Simulation summary

DFT (PBE) gives ordered Sn₀.₃Si₀.₂Ge₀.₅ (R3m) (ε_[0001] = -0.8%, uniaxial) a density of states within about 0.2 eV of the Fermi level of 0.069 states/eV per atom, an energy relative to the unstrained cell of 0.563 meV/atom and a uniaxial stress, positive in tension of -0.827 GPa.

rev-vdW-DF2 predicts that WC-type NbN has a density of states within about 0.2 eV of the Fermi level of 0.115 states/eV per atom.

DFT (PBEsol) predicts that Ni₃Sn₃Bi (Cm) has a density of states within about 0.2 eV of the Fermi level of 0.495 states/eV per atom.

DFT (PBEsol) gives ordered W₀.₅Mo₀.₅ (R3̄m) a density of states within about 0.2 eV of the Fermi level of 0.756 states/eV per atom and a mean Fermi velocity of 6.842 10⁵ m/s.

DFT (PBEsol) gives RhCu (P-6m2) (+2% biaxial strain in the (0001) plane, other dimensions held) a density of states within about 0.2 eV of the Fermi level of 1.399 states/eV per atom, a mean Fermi velocity of 2.695 10⁵ m/s, a spin polarisation near the Fermi level of -15.94 %, a largest spin moment on one atom of 0.267 μB, an energy relative to the unstrained cell of 15.09 meV/atom and a mean in-plane stress, positive in tension of 9.486 GPa.

DFT (PBEsol) gives NiAl7 (Cmmm) (remark: doubtful: the k-mesh, or the interpolation on it, may be too coarse) a density of states within about 0.2 eV of the Fermi level of 0.388 states/eV per atom.

DFT (PBE) predicts that WNb₃Si₄ (Pm) has a density of states within about 0.2 eV of the Fermi level of 0.609 states/eV per atom.

DFT-LDA predicts that a 2D slab of PdBr₂ has a density of states within about 0.2 eV of the Fermi level of 1.821 states/eV per atom.